Simulation summary

| crystal | symmetry | theory | computed bandgap [eV] | expt. |
|---|---|---|---|---|
| PbLuCuSe3 | Cmcm | hybrid DFT (HSE06) | 1.8 | - |
| silver bismuth ditelluride (AgBiTe2) | P3m1, no. 156 | hybrid DFT (HSE06) | 1.0 | AgBiTe2 (rocksalt (B1), Fm-3m): band gap 0.3 eV |
| FeLiO6Si2 | P-4, no. 81 | r2SCAN+U | 3.4 | - |
| NbO4Rh | P2_1, no. 4 | DD-r2SCANH with spin-orbit coupling | 1.9 | - |
| copper gallium disulfide (CuGaS2) | Pmc2_1, no. 26 | DFT (r2SCAN) | 1.0 | CuGaS2 (chalcopyrite, I-42d): band gap 2.38 eV (298 K) |
| thallium antimony disulfide (TlSbS2) | C2/c, no. 15 | hybrid DFT (HSE06) | 1.3 | TlSbS2 (P-1): band gap 1.42 eV (thermal gap, conductivity vs temperature) |
| AsClSr2 | R-3m, no. 166 | HSE06 with spin-orbit coupling | 1.9 | - |
| CH5PO | P21/m | r2SCAN+D4 | 5.5 | - |
| Cl6HgRe | C2, no. 5 | hybrid DFT (HSE06) | 2.5 | - |
| Be4NiTi | Cmmm, no. 65 | DFT (r2SCAN) | 0.0 | - |
| Cu3HfLiSe4 | P-43m, no. 215 | DFT (PBE) | 1.4 | - |
| Hf2LuO6Rb | P2_1/m, no. 11 | hybrid DFT (HSE06) | 5.8 | - |